Computed values

As on Ga's site in zinc-blende GaP in F-43m (charge -1, spin 1/2, about C3v symmetry, nucleus: P with 3 Ga at 2.32 Å, 3.17 Å from the atom with the most spin) was studied in PBEsol on HSE06 geometries (remark: a mean over unlike nuclei or directions; the isotropic part lacks core polarization; in a test radical the isotropic part was over 25% off the all-electron value), where its A_iso(³¹P) equals 93.9 MHz and its b(³¹P) (A∥ = a + 2b) equals 6.56 MHz. Within DD-PBE0 on HSE06 geometries, C on P's site next to C on P's site in zinc-blende InP in F-43m (charge +1, spin 1/2, about Cs symmetry, nucleus: P with 4 In at 2.54 to 2.61 Å, 4.88 Å from the atom with the most spin, mean of 2 alike) (remark: this charge is never the stable one; the isotropic part lacks core polarization) is found to have an A_iso(³¹P) of 84.2 MHz and a b(³¹P) (A∥ = a + 2b) of 8.87 MHz. Within r2SCAN on HSE06 geometries, the Fe_Ga–P_N complex in gallium nitride (GaN) (charge 0, spin 5/2, about C3v symmetry, nucleus: P with 3 Ga at 2.22 Å and 1 Fe at 2.25 Å, part of the defect, 2.25 Å from the atom with the most spin) (remark: the isotropic part lacks core polarization) is found to have an A_iso(³¹P) of 67.7 MHz and a b(³¹P) (A∥ = a + 2b) of 10.7 MHz.